Simulation summary

[r2SCAN] (101) tetragonal Pt5SbP surface (No. 123): work function = 4.97 eV
[r²SCAN+rVV10] CsPt2AuS4 (Cmmm): calculated band gap = 0.50 eV